When the band of the Si-N stretch of NH bonded to Hf and Si (mixed with the motion of the slab's own bonds; one mode per cell) at the reacting site after the step N-H* + Hf(NMe2)4 → N-Hf(NMe2)3* + HNMe2 on β-Si3N4(0001) with 6.0 NH2 and 6.0 NH per nm² (1.5 nm² cell) is calculated with r²SCAN+rVV10 (remark: not checked against measurements; the product may have lower forms), the IR intensity per cell with the field normal to the surface is 95 km/mol.